We ran transition-state theory on optB88-vdW//r²SCAN+rVV10 on the reaction HfCl4 → HfCl3* + Cl* at a full inhibitor layer of butyltrihydroxysilane (bound by Si(nBu)(OH)3 + OH* → SiC4H11O3* + H2O; 4.2 per nm²), less one molecule per cell, on a-HfO₂ slab with 6.7 surface OH per nm² (at a gas pressure of 10 Pa, in a 1.19 nm² simulation cell) (remark: not checked against measurements; from a constrained structure, not a true saddle; one patch of a glass that a learned potential made; other bonds change too; the inhibitors move aside, over an unknown barrier; the product can fall back, so it assumes a further step that takes 1 s; the reference layer relaxed to a lower form; the top may be a constrained point on the way into the layer; with estimated vibrations) and found that its log10 of the net rate per site in s⁻¹, ignoring competing reactions (150 °C) is -1.7, its log10 of the net rate per site in s⁻¹, ignoring competing reactions (250 °C) is -1.4 and its log10 of the net rate per site in s⁻¹, ignoring competing reactions (350 °C) is -1.5.
We ran transition-state theory on r²SCAN+rVV10 on the reaction C2H5* → C2H4 + H* at a full inhibitor layer of iodoethane (bound by EtI → C2H5* + I*; 1.7 per nm²) on clean TiN(100) surface (A = 1.78 nm² per cell) (remark: this method missed its lab check on layers' densities and losses; the loss may only thin the layer) and found that its log10 of the net rate per site in s⁻¹, ignoring competing reactions (150 °C) is -2.4, its log10 of the net rate per site in s⁻¹, ignoring competing reactions (250 °C) is 1.0, its log10 of the net rate per site in s⁻¹, ignoring competing reactions (350 °C) is 3.1 and its log10 of the net rate per site in s⁻¹, ignoring competing reactions (450 °C) is 4.5.
When the reaction CH3O3S* + H2 → MeSO3H + H* at a full inhibitor layer of methanesulfonic acid (bound by MeSO3H → CH3SO3* + ½ H2; 5.9 per nm²) on bare Mo(110) (1.54 nm² cell, gas at 10 Pa) is calculated with transition-state theory on optB88-vdW//r²SCAN+rVV10 (remark: r2SCAN+rVV10 missed its lab check on layers' densities and losses; a higher saddle may lie on the way; an unconfirmed saddle; the loss may only thin the layer; with estimated vibrations), the log10 of the net rate per site in s⁻¹, ignoring competing reactions (150 °C) is -11.7, the log10 of the net rate per site in s⁻¹, ignoring competing reactions (250 °C) is -7.9, the log10 of the net rate per site in s⁻¹, ignoring competing reactions (350 °C) is -5.5 and the log10 of the net rate per site in s⁻¹, ignoring competing reactions (450 °C) is -3.7.
When the reaction Ru(tmm)(CO)3 → Ru(tmm)(CO)2* + CO* (Ru(tmm)(CO)3 = tricarbonyl(trimethylenemethane)ruthenium) at a full inhibitor layer of hexanethiol (bound by HexSH → C6H13S* + ½ H2; 6.1 per nm²) on bare Cu(111) (1.48 nm² cell, gas at 10 Pa) is calculated with transition-state theory on r²SCAN+rVV10 (remark: not checked against measurements; a surface atom is drawn up, over an unknown barrier; from a constrained structure, not a true saddle; the final products' energy is unknown; with estimated vibrations), the log10 of the net rate per site in s⁻¹, ignoring competing reactions (150 °C) is -100.4, the log10 of the net rate per site in s⁻¹, ignoring competing reactions (250 °C) is -81.4 and the log10 of the net rate per site in s⁻¹, ignoring competing reactions (350 °C) is -68.5.
We ran transition-state theory on rev-vdW-DF2//r²SCAN+rVV10 on the reaction O-H* + SiHCl3 → O-SiHCl2* + HCl on a-SiO₂ slab with 4.1 surface OH per nm² (at a gas pressure of 10 Pa, in a 1.45 nm² simulation cell) (remark: this method missed its lab check on sticking probabilities; a lower path may exist; one patch of a glass that a learned potential made; the adsorbed and transition states count from slightly different forms of the surface; the reference surface relaxed to a lower form; the slab has a lower form) and found that its log10 of the net rate per site in s⁻¹, ignoring competing reactions (150 °C) is -5.3.
We ran transition-state theory on rev-vdW-DF2//r²SCAN+rVV10 on the reaction [C4H9S]* + Ru(tmm)(CO)3 → [C4H9S]Ru(tmm)(CO)2* + CO (Ru(tmm)(CO)3 = tricarbonyl(trimethylenemethane)ruthenium) at a full inhibitor layer of butanethiol (bound by BuSH + NH2* → C4H9S* + NH3; 3.4 per nm²) on Si(100)-(2×1):NH₂,H (one pair per dimer, NH₂ confined to one side of the dimer row) (at a gas pressure of 10 Pa, in a 1.18 nm² simulation cell) (remark: not checked against measurements; a spectator ligand has slipped on or left its metal; an unconfirmed saddle; with estimated vibrations) and found that its log10 of the net rate per site in s⁻¹, ignoring competing reactions (150 °C) is -21.4, its log10 of the net rate per site in s⁻¹, ignoring competing reactions (250 °C) is -17.3 and its log10 of the net rate per site in s⁻¹, ignoring competing reactions (350 °C) is -14.5.
We ran transition-state theory on rev-vdW-DF2//r²SCAN+rVV10 on the reaction HfCp2Me2 → C12H15Hf* + H* (by C-H scission; HfCp2Me2 = bis(cyclopentadienyl)dimethylhafnium) at a full inhibitor layer of 3-hexyne (bound by hexyne → C6H9* + ½ H2; 3.2 per nm²), less one molecule per cell, on clean (0001) surface of ruthenium (at a gas pressure of 10 Pa, in a 1.57 nm² simulation cell) (remark: not checked against measurements; assumes that the H is carried off; with estimated vibrations) and found that its log10 of the net rate per site in s⁻¹, ignoring competing reactions (150 °C) is -17.2, its log10 of the net rate per site in s⁻¹, ignoring competing reactions (250 °C) is -14.6 and its log10 of the net rate per site in s⁻¹, ignoring competing reactions (350 °C) is -12.8.
When the reaction Co(C5H5)* + H2 → CoH(C5H5)* + H* (with that H on an atom that held the fragment) on Cu2O(100) with 5.6 bridging OH per nm² (a model of copper's native oxide), carrying the product of O-H* + CoCp2 → O-Co(C5H5)* + CpH (at a gas pressure of 10 Pa, in a 1.43 nm² simulation cell) is calculated with transition-state theory on rev-vdW-DF2//r²SCAN+rVV10 (remark: not checked against measurements; a bond of the adsorbed molecule is much longer than in the gas; a spin crossing wasn't calculated; the precursor's own reaction is doubtful; the product can fall back, so it assumes a further step that takes 1 s), the log10 of the net rate per site in s⁻¹, ignoring competing reactions (150 °C) is -2.7, the log10 of the net rate per site in s⁻¹, ignoring competing reactions (250 °C) is -3.3, the log10 of the net rate per site in s⁻¹, ignoring competing reactions (350 °C) is -4.4 and the log10 of the net rate per site in s⁻¹, ignoring competing reactions (450 °C) is -5.3.
When the reaction Si-H* + HfCp(NMe2)3 → Si-NMe2* + HfH(C5H5)(NMe2)2 (HfCp(NMe2)3 = (cyclopentadienyl)tris(dimethylamido)hafnium) on Si0.5Ge0.5(100)-(2×1), with one H on each dimer atom (1.22 nm² cell, gas at 10 Pa) is calculated with transition-state theory on r²SCAN+rVV10 (remark: this method missed its lab check on sticking probabilities; one random arrangement of the alloy; with estimated vibrations), the log10 of the net rate per site in s⁻¹, ignoring competing reactions (150 °C) is -6.9, the log10 of the net rate per site in s⁻¹, ignoring competing reactions (250 °C) is -6.1, the log10 of the net rate per site in s⁻¹, ignoring competing reactions (350 °C) is -5.5 and the log10 of the net rate per site in s⁻¹, ignoring competing reactions (450 °C) is -5.0.
When the reaction [C2H5O]* + Hf(NMe2)4 → NMe2* + [C2H5O]Hf(NMe2)3 (Hf(NMe2)4 = tetrakis(dimethylamido)hafnium) at a full inhibitor layer of ethanol (bound by EtOH + OH* → C2H5O* + H2O; 5.7 per nm²) on model of the native oxide film on cobalt, wurtzite CoO(0001) with bridging OH at a surface density of 5.7 nm⁻² (at a gas pressure of 10 Pa, in a 1.40 nm² simulation cell) is calculated with transition-state theory on r²SCAN+rVV10 (remark: not checked against measurements; an unconfirmed saddle; other bonds change too; with estimated vibrations), the log10 of the net rate per site in s⁻¹, ignoring competing reactions (150 °C) is -22.7, the log10 of the net rate per site in s⁻¹, ignoring competing reactions (250 °C) is -19.4 and the log10 of the net rate per site in s⁻¹, ignoring competing reactions (350 °C) is -17.1.
We ran transition-state theory on optB88-vdW//r²SCAN+rVV10 on the reaction WF6 → WF5* + F* at a full inhibitor layer of (dimethylamino)trimethylsilane (bound by SiMe3(NMe2) + H* → SiC3H9* + C2H7N; 2.7 per nm²) on amorphous Al2O3 with 7.2 OH per nm² (1.11 nm² cell, gas at 10 Pa) (remark: not checked against measurements; one patch of a glass that a learned potential made; the product can fall back, so it assumes a further step that takes 1 s; the slab has a lower form; with estimated vibrations) and found that its log10 of the net rate per site in s⁻¹, ignoring competing reactions (250 °C) is -20.4, its log10 of the net rate per site in s⁻¹, ignoring competing reactions (400 °C) is -18.8 and its log10 of the net rate per site in s⁻¹, ignoring competing reactions (550 °C) is -17.7.
When the reaction [C6H5N]H* + CoCp(CO)2 → [C6H5N]Co(CO)2* + CpH (CoCp(CO)2 = dicarbonyl(cyclopentadienyl)cobalt) at a full inhibitor layer of aniline (bound by aniline → C6H6N* + ½ H2; 2.0 per nm²) on clean (0001) surface of cobalt (at a gas pressure of 10 Pa, in a 1.47 nm² simulation cell) is calculated with transition-state theory on optB88-vdW//r²SCAN+rVV10 (remark: not checked against measurements; with estimated vibrations), the log10 of the net rate per site in s⁻¹, ignoring competing reactions (150 °C) is -8.6, the log10 of the net rate per site in s⁻¹, ignoring competing reactions (250 °C) is -7.3 and the log10 of the net rate per site in s⁻¹, ignoring competing reactions (350 °C) is -6.3.
We ran transition-state theory on optB88-vdW//r²SCAN+rVV10 on the reaction Mo(PhEt)2 → Mo(PhEt)* + PhEt (Mo(PhEt)2 = bis(ethylbenzene)molybdenum) on amorphous Si₃N₄ with F and NH surface densities of 4.3 and 4.3 nm⁻², respectively (at a gas pressure of 10 Pa, in a 1.16 nm² simulation cell) (remark: r2SCAN+rVV10 missed its lab check on sticking probabilities; a lower path may exist; a structure isn't fully relaxed; an upper limit; crowded by its periodic images; from a constrained structure, not a true saddle; its edge-sharing tetrahedra may be unusually reactive; one patch of a glass that a learned potential made; the slab has a lower form; with estimated vibrations) and found that its log10 of the net rate per site in s⁻¹, ignoring competing reactions (150 °C) is -14.0, its log10 of the net rate per site in s⁻¹, ignoring competing reactions (250 °C) is -11.8, its log10 of the net rate per site in s⁻¹, ignoring competing reactions (350 °C) is -10.4 and its log10 of the net rate per site in s⁻¹, ignoring competing reactions (450 °C) is -9.3.
When the reaction O-H* + Ru(EtCp)(dmpd) → O-Ru(dmpd)* + EtCpH (Ru(EtCp)(dmpd) = (2,4-dimethylpentadienyl)(ethylcyclopentadienyl)ruthenium) on a-TiO₂ slab with 4.1 surface OH per nm² (at a gas pressure of 10 Pa, in a 1.46 nm² simulation cell) is calculated with transition-state theory on optB88-vdW//r²SCAN+rVV10 (remark: r2SCAN+rVV10 missed its lab check on sticking probabilities; one patch of a glass that a learned potential made), the log10 of the net rate per site in s⁻¹, ignoring competing reactions (150 °C) is -10.2, the log10 of the net rate per site in s⁻¹, ignoring competing reactions (250 °C) is -5.0, the log10 of the net rate per site in s⁻¹, ignoring competing reactions (350 °C) is -2.7 and the log10 of the net rate per site in s⁻¹, ignoring competing reactions (450 °C) is -2.0.
We ran transition-state theory on r²SCAN+rVV10 on the reaction MoF6 → MoF5* + F* at a full inhibitor layer of butanal (bound by butanal → C4H7O* + ½ H2; 4.0 per nm²), less one molecule per cell, on clean (110) surface of tungsten (at a gas pressure of 10 Pa, in a 1.48 nm² simulation cell) (remark: not checked against measurements; the product can fall back, so it assumes a further step that takes 1 s; with estimated vibrations) and found that its log10 of the net rate per site in s⁻¹, ignoring competing reactions (250 °C) is 0.9, its log10 of the net rate per site in s⁻¹, ignoring competing reactions (400 °C) is 0.7 and its log10 of the net rate per site in s⁻¹, ignoring competing reactions (550 °C) is 0.6.
We ran transition-state theory on optB88-vdW//r²SCAN+rVV10 on the reaction O-H* + Mo(cht)(CO)3 → O-Mo(CO)3(cht·H)* (Mo(cht)(CO)3 = tricarbonyl(cycloheptatriene)molybdenum) on amorphous WO3 with 4.1 OH per nm² (a model of tungsten's native oxide) (1.46 nm² cell, gas at 10 Pa) (remark: r2SCAN+rVV10 missed its lab check on sticking probabilities; a lower path may exist; one patch of a glass that a learned potential made; the product can fall back, so it assumes a further step that takes 1 s) and found that its log10 of the net rate per site in s⁻¹, ignoring competing reactions (150 °C) is -1.1, its log10 of the net rate per site in s⁻¹, ignoring competing reactions (250 °C) is -3.7, its log10 of the net rate per site in s⁻¹, ignoring competing reactions (350 °C) is -5.6 and its log10 of the net rate per site in s⁻¹, ignoring competing reactions (450 °C) is -7.0.
When the reaction O-H* + Ru(EtCp)2 → O-Ru(EtCp)* + EtCpH (Ru(EtCp)2 = bis(ethylcyclopentadienyl)ruthenium) at a full inhibitor layer of bis(dimethylamino)dimethylsilane (bound by SiMe2(NMe2)2 + H* → SiC4H12N* + C2H7N; 1.9 per nm²), less one molecule per cell, on disordered RuO₂ layer on Ru(0001), with 3.8 OH per nm² (a model of ruthenium's native oxide) (at a gas pressure of 10 Pa, in a 1.57 nm² simulation cell) is calculated with transition-state theory on r²SCAN+rVV10 (remark: not checked against measurements; its electronic state is in doubt; one patch of a glass that a learned potential made; with estimated vibrations), the log10 of the net rate per site in s⁻¹, ignoring competing reactions (150 °C) is -8.9, the log10 of the net rate per site in s⁻¹, ignoring competing reactions (250 °C) is -7.5 and the log10 of the net rate per site in s⁻¹, ignoring competing reactions (350 °C) is -6.6.
We ran transition-state theory on rev-vdW-DF2//r²SCAN+rVV10 on the reaction N-H* + MoCl5 → N-MoCl4* + HCl on amorphous Si₂N₂O with surface coverages of 1.7 nm⁻² for NH₂, 3.4 nm⁻² for OH and 3.4 nm⁻² for NH (at a gas pressure of 10 Pa, in a 1.18 nm² simulation cell) (remark: this method missed its lab check on sticking probabilities; includes a surface proton's move; its edge-sharing tetrahedra may be unusually reactive; one patch of a glass that a learned potential made; the adsorbed by-product has given its proton to another atom; the slab has a lower form; with estimated vibrations) and found that its log10 of the net rate per site in s⁻¹, ignoring competing reactions (150 °C) is 2.6, its log10 of the net rate per site in s⁻¹, ignoring competing reactions (250 °C) is 1.9, its log10 of the net rate per site in s⁻¹, ignoring competing reactions (350 °C) is 1.3 and its log10 of the net rate per site in s⁻¹, ignoring competing reactions (450 °C) is 0.9.
We ran transition-state theory on r²SCAN+rVV10 on the reaction O-H* + RuO4 → O-RuO3(OH)* on hydroxylated hexagonal La₂O₃(0001) (10.0 OH/nm²) (at a gas pressure of 10 Pa, in a 1.20 nm² simulation cell) (remark: this method missed its lab check on sticking probabilities; an electron probably moves on adsorption; its electronic state is in doubt; the product can fall back, so it assumes a further step that takes 1 s; the slab has a lower form; the surface has many forms, and lower ones may exist; with estimated vibrations) and found that its log10 of the net rate per site in s⁻¹, ignoring competing reactions (150 °C) is -6.0, its log10 of the net rate per site in s⁻¹, ignoring competing reactions (250 °C) is -7.4, its log10 of the net rate per site in s⁻¹, ignoring competing reactions (350 °C) is -8.4 and its log10 of the net rate per site in s⁻¹, ignoring competing reactions (450 °C) is -9.0.
We ran transition-state theory on rev-vdW-DF2//r²SCAN+rVV10 on the reaction MoCl5 → MoCl4* + Cl* at a full inhibitor layer of aniline (bound by aniline + OH* → C6H6N* + H2O; 4.9 per nm²) on ZnO(0001) (wurtzite, hydroxylated, bridging OH 5.6/nm²) (at a gas pressure of 10 Pa, in a 1.44 nm² simulation cell) (remark: not checked against measurements; a structure isn't fully relaxed; from a constrained structure, not a true saddle; the adsorbed precursor is ionized, so this holds only at about one per cell; the final products' energy is unknown; the polar slab has an unscreened field; with estimated vibrations) and found that its log10 of the net rate per site in s⁻¹, ignoring competing reactions (250 °C) is -62.5, its log10 of the net rate per site in s⁻¹, ignoring competing reactions (400 °C) is -48.7 and its log10 of the net rate per site in s⁻¹, ignoring competing reactions (550 °C) is -39.9.
We ran transition-state theory on optB88-vdW//r²SCAN+rVV10 on the reaction Hf(MeCp)2Me2 → C14H19Hf* + H* (by C-H scission; Hf(MeCp)2Me2 = dimethylbis(methylcyclopentadienyl)hafnium) on OH-terminated a-MoO₃ (4.1 OH/nm²) as a model for molybdenum native oxide (at a gas pressure of 10 Pa, in a 1.46 nm² simulation cell) (remark: r2SCAN+rVV10 missed its lab check on sticking probabilities; a higher saddle may lie on the way; an unconfirmed saddle; an upper limit; one patch of a glass that a learned potential made; other bonds change too; with estimated vibrations) and found that its log10 of the net rate per site in s⁻¹, ignoring competing reactions (150 °C) is -9.2, its log10 of the net rate per site in s⁻¹, ignoring competing reactions (250 °C) is -7.8, its log10 of the net rate per site in s⁻¹, ignoring competing reactions (350 °C) is -7.1 and its log10 of the net rate per site in s⁻¹, ignoring competing reactions (450 °C) is -8.0.